orthorhombic AlF$_{3}$ (space group Cmcm); HSE06@PBE; calculated band gap 9.82 eV [measured: AlF3 (R-3c): band gap 11.0 eV (approximate value)]
B11 TiAg (space group P4/nmm); WC (remark: doubtful); density of states within about 0.2 eV of the Fermi level 0.499 states/eV per atom; mean Fermi velocity 3.594 10⁵ m/s